Calculated properties

With r2SCAN+rVV10, we obtain for VPt8 (I4/mmm) a volumetric mass density of 20.08 g/cc, an energy above the lowest-energy combination of other phases of -33 meV atom⁻¹, a cohesive energy of 6.29 eV/atom and a D(EF) of 1.01 per eV per atom. Calculations on Nd2Ag2InSn (P3m1) with r2SCAN+rVV10 yield a formation energy from the elements of -0.59 eV/atom. Calculations on a (11-3)-oriented HfZr4N surface (C2/c) with DFT (r2SCAN) yield a work function φ of 3.31 eV. Calculations on Sc2SBr2 (R-3m) with optB86b-vdW yield a formation energy from the elements of -1.86 eV/atom. With G₀W₀@r2SCAN, we obtain for Lu2Ge2O7 (C2/m) a calculated fundamental band gap from G₀W₀ of 6.62 eV. With r2SCAN+U, we obtain for zircon-type HoCrO4 (remark: 4f moments left out) a magnetic moment per atom of 0.17 μ_B/atom. With DFT (r2SCAN), we obtain for BaPbGeO4 (P212121) a volumetric mass density of 6.53 g/cc, an energy above the lowest-energy combination of other phases of -3 meV atom⁻¹ and a cohesive energy of 5.02 eV/atom. Calculations on BaCuSe2 (P21/c) with r2SCAN+rVV10 yield an incompressibility of 45 GPa.